Calculations on SrPbMnO4 in C2/m with r²SCAN+rVV10 yield a volume of 12.9 Å^3/atom.
Calculations on Mg5TeO6(TeO3)2 in R3 with r²SCAN+rVV10 yield a volume of 12.4 Å^3/atom.